1. Pb4SnSe3Te2 in R3m, +1.5% (11-20) biaxial strain: DFT-PBEsol strain energy 3.797 meV per atom, mean in-plane normal stress in the tension-positive convention 1.341 GPa
2. MnTiF6 (manganese fluorotitanate) in P-1, ε_biax = -3% in the (010) plane, all other strains zero: DFT-PBEsol average nearest-neighbor distance ⟨dNN⟩ 1.895 Å, smallest first-neighbour distance of titanium 1.872 Å, maximum first-shell bond length around titanium 1.877 Å
3. Br3F in Cmc21: rev-vdW-DF2 theoretical VBM–CBM gap 1.19 eV
4. ordered Hf0.5Zr0.5SeTe in P-3m1: r²SCAN+D3(BJ) cell length a 3.872 Å, lattice constant c 25.97 Å, ρ 6.727 g cm⁻³, average nearest-neighbor distance ⟨dNN⟩ 2.747 Å, smallest first-neighbour distance of tellurium 2.882 Å, maximum first-shell bond length around tellurium 2.909 Å